- ordered BeZn0.5Cd0.5Te2 in Pm: r2SCAN+D3(BJ)-ATM enthalpy of formation -0.46 eV/atom
- TiRu4Al3 in I4/mmm: MACE-MPA-0 (machine-learned potential) enthalpy of formation -0.73 eV/atom
- Sr2LiNS in P4/mmm: PBEsol+D3 enthalpy of formation -1.49 eV/atom
- ordered WSnTe2.5Se1.5 in Pm: SevenNet-l3i5 (machine-learned potential) (remark: doubtful: it includes the strain energy of another functional's geometry) enthalpy of formation -0.12 eV/atom
- Hf2Pt2GeSn in R3m: DFT-PBEsol enthalpy of formation -0.98 eV/atom
- Mg2GaGe in R3m: rev-vdW-DF2 enthalpy of formation -0.01 eV/atom
- Mg2Li in C2/c: r2SCAN+SOC enthalpy of formation -0.03 eV/atom
- In4AsBi3 in R3m: rVV10 (remark: doubtful: it includes the strain energy of another functional's geometry) enthalpy of formation 0.03 eV/atom
- BiSb7 in R3m: hybrid DFT (HSE06) enthalpy of formation 0.00 eV/atom
- LaBa2SbO6 in Fm-3m: hybrid DFT (HSE06) enthalpy of formation -2.66 eV/atom
- ordered Zn0.2Mg0.8Se0.4Te0.6 in I-4m2: DFT (LDA) (remark: doubtful: it includes the strain energy of another functional's geometry) enthalpy of formation -0.88 eV/atom
- ordered MgS0.5Se0.25Te0.25 in I-42m: vdW-DF3-opt2 enthalpy of formation -1.30 eV/atom
- Pt6In2N in Fm-3m: DFT-PBEsol enthalpy of formation 0.06 eV/atom
- MgGeSe3 in R-3: MACE-MPA-0 (machine-learned potential) enthalpy of formation -0.47 eV/atom
- CsK5Bi2 in P3m1: optB88-vdW (remark: doubtful: it includes the strain energy of another functional's geometry) enthalpy of formation -0.53 eV/atom
- ordered K0.5Na1.5Se in P-4m2: r2SCAN+D4 (remark: doubtful: it includes the strain energy of another functional's geometry) enthalpy of formation -1.22 eV/atom